First-principles data

ordered Ba0.5Sr0.5Fe2Se3 [No. 38], opposite spins on successive (100) layers; PBE; mean atomic volume: 24 Å3/atom
CaMgTe2Se8 [No. 82], at a pressure of 4 GPa; PBEsol; lattice parameter along the a axis: 6.197 Å; c: 15.02 Å; density: 5.478 g/cc; ⟨dNN⟩: 2.659 Å; minimum first-shell distance around Se: 2.633 Å; d_max from Se to its first coordination shell: 3.299 Å